When an N DB with three Ga back bonds near the SiO2/Al0.25Ga0.75N interfaces on the polar faces (0.9 Å into the Al0.25Ga0.75N from interface 2, the N face, (000-1), of Al0.25Ga0.75N against SiO2, total charge 0, reaction: N-H + H′2 → N-H′ + HH′) is calculated with r²SCAN + harmonic transition-state theory (remark: one path at one site in one model; only H's modes are counted; no tunnelling; not checked against measurements), the forward H/D kinetic isotope effect at 125 °C is 2.3, the forward H/D kinetic isotope effect at 400 °C is 2.3, the ratio of reverse rate constants for H and D, k_r(H)/k_r(D), at 125 °C is 2.3 and the ratio of reverse rate constants for H and D, k_r(H)/k_r(D), at 400 °C is 2.3.

When a Ge dangling bond (backed by three Ge) near the interface of HfO2 on Ge(001) (0.7 Å into the Ge from interface 2, the lower (001) face of Ge against HfO2, total charge 0, reaction: Ge-H → bare Ge + H on a nearby anion) is calculated with r²SCAN + harmonic transition-state theory (remark: one path at one site in one model; only H's modes are counted; no tunnelling; not checked against measurements), the forward H/D kinetic isotope effect at 125 °C is 2.3, the forward H/D kinetic isotope effect at 400 °C is 1.8, the ratio of reverse rate constants for H and D, k_r(H)/k_r(D), at 125 °C is 5.5 and the ratio of reverse rate constants for H and D, k_r(H)/k_r(D), at 400 °C is 2.8.

When near-interfacial oxygen vacancy in the Al2O3/GaN(0001) system (2.9 Å into the amorphous Al2O3 from interface 2, the N face, (000-1), of GaN against Al2O3, total charge +1, reaction: H in the O vacancy → the vacancy + H on a nearby anion) is calculated with r²SCAN + harmonic transition-state theory (remark: one path at one site in one model; only H's modes are counted; no tunnelling; not checked against measurements), the forward H/D kinetic isotope effect at 125 °C is 2.1 and the forward H/D kinetic isotope effect at 400 °C is 1.7.

We ran r²SCAN + harmonic transition-state theory on a Si dangling bond (backed by two Si and one Ge) near the interface of HfO2/SiO2 on Si0.75Ge0.25(001) strained to Si (0.4 Å into the Si0.75Ge0.25 from interface 1, the upper (001) face of Si0.75Ge0.25 against SiO2, total charge 0, reaction: Si-H + H2O → Si-OH + H2) (remark: one path at one site in one model; more than one step, with one saddle converged; only H's modes are counted; no tunnelling; not checked against measurements) and found that its forward H/D kinetic isotope effect at 125 °C is 4.1 and its forward H/D kinetic isotope effect at 400 °C is 2.6.

When V_O defect in the interface region of a-Al2O3 on a-SiO2 (0.9 Å into the amorphous SiO2 from interface 1, total charge +1, reaction: Si-H-Si → Si-Si + H on a nearby anion) is calculated with r²SCAN + harmonic transition-state theory (remark: one path at one site in one model; only H's modes are counted; no tunnelling; not checked against measurements), the forward H/D kinetic isotope effect at 125 °C is 2.3, the forward H/D kinetic isotope effect at 400 °C is 1.7, the ratio of reverse rate constants for H and D, k_r(H)/k_r(D), at 125 °C is 4.0 and the ratio of reverse rate constants for H and D, k_r(H)/k_r(D), at 400 °C is 2.4.

We ran r²SCAN + harmonic transition-state theory on a Si dangling bond (backed by two Si and one Ge, a centre of the Pb family) near the interface of SiO2 on Si0.75Ge0.25(001) strained to Si (0.9 Å into the Si0.75Ge0.25 from interface 1, total charge 0, reaction: Si-F + H2O → Si-OH + HF) (remark: one path at one site in one model; the reactants have a lower arrangement; only H's modes are counted, with one too many at the saddle; no tunnelling; not checked against measurements) and found that its forward H/D kinetic isotope effect at 125 °C is 2.3 and its forward H/D kinetic isotope effect at 400 °C is 1.6.

We ran r²SCAN + harmonic transition-state theory on the C_2O≡Si• center near the SiO2/3C-SiC(001) interface (0.8 Å into the 3C-SiC from interface 1, total charge 0, reaction: Si• + H2O → Si-OH + H) (remark: one path at one site in one model; the bonds that change differ from those named; a higher saddle may be missing; more than one step, with one saddle converged; only H's modes are counted; no tunnelling; not checked against measurements) and found that its forward H/D kinetic isotope effect at 125 °C is 7.7 and its forward H/D kinetic isotope effect at 400 °C is 3.3.

When an N DB with three Ga back bonds near the SiO2/GaN interfaces on the polar faces (0.8 Å into the GaN from interface 2, the N face, (000-1), of GaN against SiO2, total charge 0, reaction: N-H + H′2 → N-H′ + HH′) is calculated with r²SCAN + harmonic transition-state theory (remark: one path at one site in one model; only H's modes are counted; no tunnelling; not checked against measurements), the forward H/D kinetic isotope effect at 125 °C is 3.7, the forward H/D kinetic isotope effect at 400 °C is 2.8, the ratio of reverse rate constants for H and D, k_r(H)/k_r(D), at 125 °C is 3.7 and the ratio of reverse rate constants for H and D, k_r(H)/k_r(D), at 400 °C is 2.8.